We ran r²SCAN on PdPtH6 in R-3 (ε_biax = -0.8% in the (10-10) plane) and found that its lowest optical-branch frequency at the BZ center (negative for an imaginary mode) is 126.3 cm^-1.
We ran r2SCAN+D3(BJ) on Sc4Se3SCl4 in Fmm2 (ε_biax = -1% in the (001) plane) and found that its lowest optical-branch frequency at the BZ center (negative for an imaginary mode) is 84.09 cm^-1.
When Ti5Ga in Cmmm (+2% [001] uniaxial strain) is calculated with r²SCAN, the lowest optical-branch frequency at the BZ center (negative for an imaginary mode) is 165.3 cm^-1.
When Sc4Al2CN in P-3m1 is calculated with PET-MAD-S 1.6 (machine-learned potential), the lowest optical-branch frequency at the BZ center (negative for an imaginary mode) is 68.94 cm^-1.